First-principles data

When a Ga atom (bonded to 4 O at 1.82 to 1.92 Å) in InGaZnO₄ (amorphous) (quenched, defect-free, sample ID 3) is calculated with LAK on r2SCAN geometries (remark: such values missed their lab check; a learned potential made the glass), the quadrupole coupling C_Q of ⁷¹Ga is 24.9 MHz.